Calculations on NiCuAl3 [P-3m1, trigonal] with EAM (force field) yield a bulk elastic modulus of 87 GPa.

With MACE-MPA-0 (machine-learned potential), we obtain for LiPd4AgAl2 [R-3m, rhombohedral] a bulk elastic modulus of 122 GPa.

With PBE, we obtain for YScInN3 [I4mm] a bulk elastic modulus of 161 GPa.

As measured, CuInS2 (chalcopyrite, I-42d) has a bulk modulus of 71.1 GPa. With SevenNet-0+D3(BJ) (machine-learned potential), we obtain for CuInS2 [Ama2] a bulk elastic modulus of 66 GPa.